First-principles data

When a vacancy of La in hexagonal La2O3 [P-3m1] (charge -2, spin 1/2, about Cs symmetry, nucleus: La with 8 O at 2.34 to 2.88 Å, 2.75 Å from the atom with the most spin) is calculated with PBEsol on HSE06 geometries (remark: this charge is never the stable one; the state is in doubt; the isotropic part lacks core polarization), the isotropic ¹³⁹La hyperfine coupling a is -16.3 MHz and the axial ¹³⁹La hyperfine coupling b (A∥ = a + 2b) is -1.00 MHz.